Simulation summary

Task: estimate the r²SCAN result for the N–Ge complex (N_O–Ge_La) in hexagonal lanthanum oxide [P-3m1, #164] (charge 0, at a 4-fold site of O, C1 but nearly Cs symmetry, local vibrational mode: the highest of 2 found about its light atoms, mainly a stretch of Ge-N) (remark: its lab check passed, but had no case like this).
Answer: harmonic vibrational wavenumber 767 cm-1 and harmonic wavenumber after ¹⁴N → ¹⁵N isotopic substitution at the defect N atom 745 cm-1

Task: estimate the r2SCAN+rVV10 result for a gain peak (mostly the Si-H stretch of SiH bonded to three Si; the higher in wavenumber of 2 such) in the infrared difference spectrum (after less before, reacting groups only, field normal to the surface, 20 cm-1 line width) of the step Si-H* + Hf(NEt2)4 → Si-Hf(NEt2)3* + HNEt2 on H/Si(100)-(2×1) at 1 ML coverage (one H on each dimerized Si) (1.2 nm² cell) (remark: the product may have lower forms).
Answer: ω_harm 2188 cm-1

Q: What does r2SCAN+rVV10 give for the band of the O-H stretch of weakly hydrogen-bonded OH bonded to Si (the lower in wavenumber of 2 such; one mode per cell) at the reacting site before the step O-HfI3* + H2O → O-HfI2(OH)* + HI (earlier: HfI4 binds at O-H and loses I as HI) on alpha-cristobalite SiO2 (101) surface carrying 4.9 × 10¹⁴ single silanols/cm² (1.6 nm² cell) (remark: such values missed their lab check in r2SCAN+rVV10)?
A: The ω_harm is 3712 cm-1 and the harmonic freq. (deuterated, H → D) is 2704 cm-1.

Task: estimate the GGA-PBEsol result for the band of the Si-N stretch of NH2 bonded to Si (3 modes per cell) at the reacting site before the step N-H* + Si(nPr)Cl3 → N-Si(nPr)Cl2* + HCl on β-Si3N4(0001) with 6.0 NH2 and 6.0 NH per nm² (1.5 nm² cell) (remark: such values missed their lab check in r2SCAN+rVV10).
Answer: intensity-weighted average harmonic wavenumber 818 cm-1

Task: estimate the RPBE at r2SCAN's lattice result for the Ti–N complex (Ti_Hf–N_O) in HZO [Pc, #7] (polar orthorhombic phase, Hf and Zr in alternate (001) planes, charge +1, at a 3-fold site of O, C1 symmetry, local vibrational mode: the only one, mainly a stretch of O-N) (remark: its lab check passed, but had no case like this; may lie within the host's longitudinal optical band).
Answer: harmonic vibrational wavenumber 805 cm-1

Q: What does r²SCAN give for the vacancy–Si complex (V_Ga–Si_Ga) in zinc-blende gallium phosphide (charge -2, Cs symmetry, local vibrational mode: the 4th highest of 4, mostly of atoms other than the defect's Si, in a phonon gap) (remark: its lab check passed, but had no case like this)?
A: The harmonic vibrational wavenumber is 282 cm-1 and the ω_harm (defect ²⁸Si → ³⁰Si) is 282 cm-1.

Q: What does GGA-PBEsol give for the band of the torsion of CH3 bonded to three Ru (mixed with the rock of CH3 bonded to three Ru; one mode per cell) at the reacting site after the step SiMe3* → SiMe2* + Me* (earlier: SiMe3(NMe2) dissociates at its bond to NMe2) on pristine Ru(0001) (1.0 nm² cell) (remark: such values missed their lab check in r2SCAN+rVV10; the product may have lower forms)?
A: The ω_harm is 499 cm-1.

Q: What does GGA-PBEsol give for the band of the skeletal bend at N bonded to two C and two Mo (mixed with the antisymmetric Mo-N stretch of N bonded to two C and two Mo; the lower in wavenumber of 2 such; one mode per cell) at the reacting site after the step SiMe3(NMe2) → SiMe3* + NMe2* on Mo(110)-(2×1)-O with O in threefold hollows at half-monolayer coverage (1.1 nm² cell) (remark: such values missed their lab check in r2SCAN+rVV10; the product may have lower forms)?
A: The ω_harm is 448 cm-1.

Q: What does rev-vdW-DF2 give for the band of the Al-N stretch of NH2 bonded to Al (2 modes per cell) at the reacting site after the step N-H* + Hf(NMe2)4 → N-Hf(NMe2)3* + HNMe2 on saturated AlN(10-10) with one Al–NH2 bond per topmost Al and one N–H bond per topmost N (0.9 nm² cell) (remark: the product may have lower forms)?
A: The intensity-weighted average harmonic wavenumber is 715 cm-1.

Q: What does rev-vdW-DF2 give for the band of the Si-O stretch of O bonded to two Al and Si (one mode per cell) at the reacting site after the step O-H* + SiMe2(NMe2)2 → O-SiMe2(NMe2)* + HNMe2 on α-Al2O3(0001) (hydroxylated, bridging OH: 15.3 nm⁻²) (1.4 nm² cell) (remark: such values missed their lab check in r2SCAN+rVV10; the product may have lower forms)?
A: The ω_harm is 888 cm-1.

Task: estimate the r2SCAN+rVV10 result for the band of the O-H stretch of OH bonded to Ga (one mode per cell) at the reacting site before the step O-H* + AlMe3 → O-AlMe2* + CH4 on amorphous InGaZnO4 surface with 6.9 OH groups per nm² (1.2 nm² cell) (remark: such values missed their lab check in r2SCAN+rVV10; one small patch, and a learned potential made the glass).
Answer: ω_harm 3814 cm-1, 0→1 transition wavenumber (Morse oscillator estimate) 3628 cm-1 and harmonic freq. (deuterated, H → D) 2776 cm-1

Q: What does RPBE at r2SCAN's lattice give for the Si–Be complex (Si_In–Be_In) in cubic indium phosphide [F-43m, #216] (charge 0, Cs symmetry, local vibrational mode: the 3rd highest of 12 found about its light atoms) (remark: further local modes may be missing; the cell may be too small)?
A: The ω_harm (64-site cell, 1 k-point) is 413 cm-1.

Task: estimate the HSE06 at r2SCAN's lattice result for Ta on Hf's site next to interstitial H in monoclinic HfO2 [P21/c] (charge -1, C1 symmetry, local vibrational mode: the 3rd highest of 3).
Answer: harmonic vibrational wavenumber 999 cm-1

Task: estimate the RPBE result for the Ta–N complex (Ta_Mo–N_S) in 2H-molybdenum disulfide [P63/mmc, #194] (2H polytype, at the measured lattice, charge -1, Cs symmetry, local vibrational mode: the 3rd highest of 3).
Answer: harmonic vibrational wavenumber 520 cm-1

Q: What does r2SCAN+rVV10 give for the band of the skeletal bend at CH bonded to two C and Ir (the 4th highest in wavenumber of 4 such; 2 modes per cell) at the reacting site after the step RuCp2 → Ru(C5H5)* + C5H5* on (2×2)-O/Ir(111), 0.25 ML in fcc hollow sites (1.0 nm² cell) (remark: such values missed their lab check in r2SCAN+rVV10; the product may have lower forms)?
A: The intensity-weighted average harmonic wavenumber is 409 cm-1 and the harmonic freq. (deuterated, H → D) is 395 cm-1.

Task: estimate the GGA-PBEsol result for the F–C complex (F_i–C_Ge) in germanium-I (at the measured lattice, charge -1, C2v symmetry, local vibrational mode: the 2nd highest of 3) (remark: the cell may be too small).
Answer: ω_harm (64-site cell, 1 k-point) 538 cm-1